Simulation summary

Crystal  Symmetry  Functional  Remark  ΔH_mix relative to CaF2 (Fm-3m) and CdF2 (Fm-3m) [meV per atom]
tetragonal CaCdF4  P4/mmm  PET-OMat-S (machine-learned potential)  doubtful: the cell and its end members may not have kept one structure  0.222
cubic Ca3CdF8  Pm-3m  PET-OMat-S (machine-learned potential)  -  -0.343